polar orthorhombic Hf0.5Zr0.5O2 with Ce substituting for 12.5% of the cations, (001) film, 0% biaxial strain, Hf14Zr14Ce4O64 SQS cell, homogeneous polarization switching with polar and spacer layers interchanged by r2SCAN+rVV10 -> average volume per cation in the transition-state structure 34.47 Å3, calculated electronic band gap (at the transition state) 2.5 eV
Si-doped, O-deficient polar orthorhombic Pca2_1 Hf0.5Zr0.5O2 with Si on 3.12% of cation sites and uncompensated vacancies on 3.12% of O sites, fully relaxed, one Zr16Hf15SiO62 SQS, uniform shift-across (SA) switching path through Pbcm, O passing through the cation planes by r2SCAN+rVV10 -> average volume per cation in the transition-state structure 32.72 Å3, calculated electronic band gap (at the transition state) 2.0 eV
Si-doped wurtzite Al0.75Sc0.25N with Si on 6.25% of cation sites and charge-compensating vacancies on 2.08% of cation sites, (0001) thin film, in-plane biaxial strain +1%, one Al32Sc12Si3N48 quasirandom supercell, homogeneous ferroelectric switching along the path through the planar h-BN-like configuration by r2SCAN+rVV10 -> average volume per cation in the transition-state structure 20.24 Å3, transition-state c/a ratio 1.369, calculated electronic band gap (at the transition state) 2.2 eV
polar Pca2₁ ZrO2 with cation-site Gd and anion-site F fractions of 12.5% and 6.25% respectively, fully relaxed, one Zr28Gd4O60F4 SQS, uniform shift-across (SA) switching path through Pbcm, O passing through the cation planes by r2SCAN+rVV10 (remark: 4f levels left out) -> average volume per cation in the transition-state structure 34.17 Å3, calculated electronic band gap (at the transition state) 4.3 eV
non-polar orthorhombic (Pbcn) Hf0.5Zr0.5O2, clamped to the polar phase's (101) plane at +2% biaxial strain, in its own lowest orientation, one quasi-random Hf16Zr16O64 cell by r2SCAN+rVV10 -> cell volume divided by the number of cation sites 35.91 Å3, σ_in-plane, mean (+ tensile, − compressive) -2.6 GPa
wurtzite AlN alloyed with Zn and Ti at 16.7% and 16.7% of the cation sites, respectively, (0001) layer, -2% biaxial strain, one quasi-random Al32Zn8Ti8N48 structure, lowest polarization-inversion path found with no constraint on the path, 48 formula units by r2SCAN+rVV10 -> average volume per cation in the transition-state structure 21.70 Å3, transition-state c/a ratio 1.682, calculated electronic band gap (at the transition state) 1.5 eV
Ge/Sn co-doped tetragonal ZrO2 (P42/nmc) with 3.12% Ge and 3.12% Sn on the cation sites, cell and ions relaxed to zero stress, single Zr30GeSnO64 SQS cell by r2SCAN+rVV10 -> cell volume divided by the number of cation sites 33.58 Å3
wurtzite Al0.67Sc0.33N alloyed with Ca and Ti at 8.33% and 8.33% of the cation sites, respectively, fully relaxed, one Al24Sc16Ti4Ca4N48 SQS, lowest unconstrained polarization switching pathway found for 48 f.u. by r2SCAN+rVV10 -> average volume per cation in the transition-state structure 23.31 Å3, transition-state c/a ratio 1.278, calculated electronic band gap (at the transition state) 1.2 eV
polar orthorhombic (Pca21) ZrO2 with Zn on 6.25% of the cation sites and W on 6.25% of the cation sites, cell and ions relaxed to zero stress, single Zr28Zn2W2O64 SQS cell by r2SCAN+rVV10 -> cell volume divided by the number of cation sites 33.59 Å3, mean anion polar displacement (fluorite reference) 0.273 Å
Li/Ta co-doped rocksalt AlN with 8.33% Li and 8.33% Ta on the cation sites, cell and ions relaxed to zero stress, single Al40Li4Ta4N48 SQS cell by r2SCAN+rVV10 -> cell volume divided by the number of cation sites 17.10 Å3
zinc blende AlN with Be on 12.5% of the cation sites and Ti on 12.5% of the cation sites, stress-free, one quasi-random Al36Be6Ti6N48 cell by r2SCAN+rVV10 -> cell volume divided by the number of cation sites 20.62 Å3
(Al, H)-codoped HfO2 in the antipolar Pbca structure (6.25% cation and 3.12% anion substitution, respectively), cell and ions relaxed to zero stress, single Hf30Al2O62H2 SQS cell by r2SCAN+rVV10 -> cell volume divided by the number of cation sites 32.32 Å3
wurtzite ZnO alloyed with Cd at 25% of the cation sites, (0001) thin film, in-plane biaxial strain +1%, one Zn36Cd12O48 quasirandom supercell, homogeneous ferroelectric switching along the path through the planar h-BN-like configuration by r2SCAN+rVV10 -> average volume per cation in the transition-state structure 23.66 Å3, transition-state c/a ratio 1.450, calculated electronic band gap (at the transition state) 0.9 eV
NaCl-type Zn0.67Mg0.33O with lithium substituting for 8.33% of the cations and charge-balancing vacancies at 4.17% of the oxygen positions, cell and ions relaxed to zero stress, single Zn28Mg16Li4O46 SQS cell by r2SCAN+rVV10 -> cell volume divided by the number of cation sites 18.87 Å3
Pca2₁ Hf0.5Zr0.5O2 with 3.12% Ba on cation sites, compensated by vacancies on 1.56% of O sites, (111) film, +2% biaxial strain, Zr16Hf15BaO63 SQS cell, homogeneous polarization switching with polar and spacer layers interchanged by r2SCAN+rVV10 (remark: another path to the same state is lower) -> average volume per cation in the transition-state structure 36.00 Å3, calculated electronic band gap (at the transition state) 4.4 eV
zb-BeO:Zn with Zn on 50% of cation sites, cell and ions relaxed to zero stress, single Be24Zn24O48 SQS cell by r2SCAN+rVV10 -> cell volume divided by the number of cation sites 18.04 Å3
Pca2₁ ZrO2 with 6.25% Sr on cation sites, compensated by vacancies on 3.12% of O sites, epitaxially strained to the (111) plane of the polar phase at -2% biaxial strain, in its own lowest-energy orientation, single Zr30Sr2O62 SQS by r2SCAN+rVV10 -> cell volume divided by the number of cation sites 33.82 Å3, σ_in-plane, mean (+ tensile, − compressive) -6.7 GPa
layered hexagonal phase of GaN containing calcium at 8.33% and silicon at 8.33% of the cation sites, constrained to stay flat, in-plane lattice fixed to that of wurtzite (0001) at +2% biaxial strain, one Ga40Ca4Si4N48 special quasirandom structure by r2SCAN+rVV10 -> cell volume divided by the number of cation sites 22.20 Å3, c/a 1.473, σ_in-plane, mean (+ tensile, − compressive) -10.2 GPa
antipolar orthorhombic (Pbca) ZrO2 doped with 6.25 cat.% Ce, epitaxially strained to the (001) plane of the polar phase at +2% biaxial strain, in its own lowest-energy orientation, single Zr30Ce2O64 SQS by r2SCAN+rVV10 -> cell volume divided by the number of cation sites 34.84 Å3, σ_in-plane, mean (+ tensile, − compressive) 7.2 GPa
Ga:ZrO2 in the antipolar Pbca phase, 6.25 cation% Ga, with compensating V_O on 1.56% of O sites, epitaxially strained to the (001) plane of the polar phase at -1% biaxial strain, in its own lowest-energy orientation, single Zr30Ga2O63 SQS by r2SCAN+rVV10 -> cell volume divided by the number of cation sites 33.22 Å3, σ_in-plane, mean (+ tensile, − compressive) -2.4 GPa
Pca2₁ ZrO2 with 6.25% In on cation sites, compensated by vacancies on 1.56% of O sites, epitaxially strained to the (001) plane of the polar phase at -2% biaxial strain, in its own lowest-energy orientation, single Zr30In2O63 SQS by r2SCAN+rVV10 -> cell volume divided by the number of cation sites 33.94 Å3, σ_in-plane, mean (+ tensile, − compressive) -1.3 GPa
Pca2₁ ZrO2 with 3.12% Be on cation sites, compensated by vacancies on 1.56% of O sites, (111) layer, 0% biaxial strain, one quasi-random Zr31BeO63 structure, lowest polarization-inversion path found with no constraint on the path, 32 formula units by r2SCAN+rVV10 -> average volume per cation in the transition-state structure 33.84 Å3, calculated electronic band gap (at the transition state) 4.4 eV
wurtzite GaN alloyed with Be and Ge at 12.5% and 12.5% of the cation sites, respectively, cell and ions relaxed to zero stress, single Ga36Be6Ge6N48 SQS cell by r2SCAN+rVV10 -> cell volume divided by the number of cation sites 21.61 Å3, c/a 1.629, average internal structural parameter u 0.3772
wurtzite ZnS alloyed with Cd at 50% of the cation sites, stress-free, one Zn24Cd24S48 SQS, homogeneous ferroelectric reversal along the path through the layered-hexagonal nonpolar reference by r2SCAN+rVV10 -> average volume per cation in the transition-state structure 43.21 Å3, transition-state c/a ratio 1.384, calculated electronic band gap (at the transition state) 1.8 eV